AlZnNOF6 in C2/m by r2SCAN => G 31 GPa, Young's modulus of elasticity 78 GPa
BiLiS2 in P3m1 by r2SCAN => D_calc 4.94 g/cm3, ΔE vs. competing phases 6 meV per atom, atomization energy per atom 3.29 eV/atom
SrThN2 in R-3m, temperature: 600, bands: hse06, carriers: holes, doping: 19 by strained cells' levels (r²SCAN, without spin-orbit coupling) => deformation potential E_def of the valence band 1.9 eV
Ga2AgNaTe4 in I-42m by HSE06 => calculated direct gap Eg^dir 0.95 eV